DFT results

At the HSEsol level, AgCu$_8$ in I4/mmm, No. 139 (biaxially strained by +1.6% in the (001) plane) shows a mean in-plane stress, positive in tension of 1.167 GPa.
At the r2SCAN+rVV10 level, BN in Fmm2 (+2% biaxial strain in the (010) plane) shows a mean in-plane stress, positive in tension of 20.48 GPa.
At the SOGGA11 level, Bi$_2$O$_2$S (bismuth oxysulphide) in P$\bar{3}$m1, No. 164 (under biaxial strain of +2% in the (0001) plane, other dimensions fixed) shows a mean in-plane stress, positive in tension of 3.930 GPa.
According to non-SCC DFTB (tight binding), SiO$_2$ (silicon(IV) oxide) in P2$_1$/c, No. 14 (biaxially strained by -1.5% in the (100) plane) (remark: doubtful: the cells may differ in a second way, such as a distortion that only some of them made, so their differences needn't come from the stated change) has a mean in-plane stress, positive in tension of -0.331 GPa.
At the r2SCAN+SOC level, AgAuSn$_8$ in C222, No. 21 (biaxially strained by +2% in the (100) plane) shows a mean in-plane stress, positive in tension of 1.680 GPa.
According to DFT (PBEsol), eta-trimanganese dinitride (biaxially strained by +1.5% in the (001) plane) (remark: doubtful: two programs disagree under PBEsol) has a mean in-plane stress, positive in tension of 6.255 GPa.
At the DFT (PBEsol) level, α-sodium cobalt oxide (biaxially strained by -2% in the (0001) plane) (remark: doubtful) shows a mean in-plane stress, positive in tension of -7.880 GPa.
At the GAM level, In$_4$N$_2$PSb in P3m1, No. 156 (biaxially strained by -1% in the (0001) plane) shows a mean in-plane stress, positive in tension of -0.962 GPa.